Q: What does r²SCAN give for Cd3I5 (C2/m) (temperature: 300, carriers: holes, doping: 19)?
A: The AMSET peak σS² along the most favorable axis divided by σS² along the least favorable axis at equal p-type doping and 300 K is 21.3, the peak p-type ZT at 300 K with an assumed lattice thermal conductivity is 0.03, the DP constant for holes is 1.8 eV and the high-frequency dielectric constant used as input to AMSET is 4.8.